{"compound": "Hf2Ti2N3", "space_group": "No. 2", "system": "V(N)[0] (next to 3 Hf and 3 Ti), 35-atom cell", "method": "DFT (r2SCAN)", "density of states within about 0.4 eV of the Fermi level [states/eV per atom]": 0.409}
{"compound": "Z-phase NbCrN", "method": "SOGGA", "density of states within about 0.4 eV of the Fermi level [states/eV per atom]": 0.394}
{"compound": "SnGeSe4", "system": "Sb(Sn) in a sheet, 25% Sb", "method": "DFT (r2SCAN)", "density of states within about 0.4 eV of the Fermi level [states/eV per atom]": 0.182}
{"compound": "CaGa2Al", "space_group": "No. 62", "system": "Ga(Al)[0], 32-atom cell", "method": "DFT (r2SCAN)", "density of states within about 0.4 eV of the Fermi level [states/eV per atom]": 0.285}
{"compound": "Sc2HfN3", "space_group": "P-3m1", "system": "neutral C interstitial, 24-atom cell", "method": "MN15-L", "density of states within about 0.4 eV of the Fermi level [states/eV per atom]": 0.168}
{"compound": "Sn5Ge7", "space_group": "Cm", "system": "Tl substituting for Sn (site 2 of 5), 1 in 10", "method": "r2SCAN+SOC", "density of states within about 0.4 eV of the Fermi level [states/eV per atom]": 0.145}
{"compound": "Ta2Se", "space_group": "No. 129", "system": "Ge(Ta) (13-fold site), 6.25% Ge", "method": "optB88-vdW", "density of states within about 0.4 eV of the Fermi level [states/eV per atom]": 0.503}
{"compound": "YAlSi", "space_group": "P31m", "system": "neutral Y vacancy, 54-atom cell", "method": "DFT (PBEsol)", "density of states within about 0.4 eV of the Fermi level [states/eV per atom]": 0.423}
{"compound": "Ca2Ir3ZnGa4", "space_group": "No. 115", "system": "Ga(Ir)[0] (4-fold site), 30-atom cell", "method": "DFT (PBEsol)", "density of states within about 0.4 eV of the Fermi level [states/eV per atom]": 0.433}
{"compound": "SnGe13", "space_group": "No. 44", "system": "Sn(Ge)[0] (site 6 of 7), 28-atom cell", "method": "GFN1-xTB (tight binding)", "density of states within about 0.4 eV of the Fermi level [states/eV per atom]": 0.074}
{"compound": "CeCo2P2", "space_group": "No. 139", "method": "DFT (r2SCAN)", "density of states within about 0.4 eV of the Fermi level [states/eV per atom]": 0.777, "spin polarisation near the Fermi level [%]": -37.60, "largest spin moment on one atom [μB]": 0.961}
{"compound": "Sc2AsSb", "space_group": "P63/mmc", "system": "neutral Li interstitial, 32-atom cell", "method": "DFT (r2SCAN)", "density of states within about 0.4 eV of the Fermi level [states/eV per atom]": 0.287}
{"compound": "WPt", "space_group": "No. 38", "system": "Ir(Pt) (next to 4 Pt and 8 W), 1 in 18", "method": "hybrid DFT (HSE06)", "density of states within about 0.4 eV of the Fermi level [states/eV per atom]": 0.391}
{"compound": "La8As5S3", "space_group": "R-3m", "method": "WC", "density of states within about 0.4 eV of the Fermi level [states/eV per atom]": 0.340}
{"compound": "ZrTiSe4", "space_group": "No. 10", "system": "Hf(Zr), 1 in 4", "method": "r2SCAN+D3(BJ)", "density of states within about 0.4 eV of the Fermi level [states/eV per atom]": 0.180}
{"compound": "Sr3Al11", "space_group": "No. 12", "system": "Tl(Al) (12-fold site), 1 in 22", "method": "DFT (r2SCAN)", "density of states within about 0.4 eV of the Fermi level [states/eV per atom]": 0.358}